Simulation summary

r²SCAN predicts that Se on the Zn site in ZnSiO₃ ilmenite (1/8 substitution) has a lattice parameter a of 4.783 Å, a lattice parameter c of 13.96 Å, an avg. dopant–NN distance (3 neighbors) of 1.977 Å and a lattice volume change on a per-atom basis of 2.874 %.
GGA-PBEsol gives La₂Y₃ScTe₆ (C2/m) a lattice parameter a of 18.94 Å, a cell parameter along the b axis of 4.309 Å, a lattice parameter c of 8.760 Å and an angle β between the conventional lattice vectors a and c of 103.3 degrees.
r2SCAN+rVV10 gives MoO₂Cl₂ (Cc) a lattice parameter a of 14.29 Å, a cell parameter along the b axis of 3.928 Å and a lattice parameter c of 7.702 Å.
GGA-PBEsol gives Bi on the Sn site (site 2 of 2) in MgPb₂Sn₃Te₆ (C2/m) (11.1% Bi doping) (remark: doubtful: the k-mesh, or the interpolation on it, may be too coarse) a lattice parameter a of 19.29 Å, a cell parameter along the b axis of 4.434 Å and a lattice parameter c of 9.000 Å.